Calculated properties

formula	symmetry	system	observed	functional	calculated electronic band gap [eV]
Pb2HfTiO6	R3, No. 146	-	-	DFT (r2SCAN)	2.71
zincblende MgSe	-	at 0.5 GPa	MgSe (zincblende, F-43m) at ambient pressure: band gap = 4.0 eV	hybrid DFT (HSE06)	3.70